HSE06 run on spinel CoMn2O4 finished: largest absolute integrated magnetization in any Mn atomic sphere = 3.32 μB, largest absolute integrated magnetization in any Co atomic sphere = 2.53 μB
HSE06 run on Li2AgUCl8 [P-1] finished: largest absolute integrated magnetization in any U atomic sphere = 1.06 μB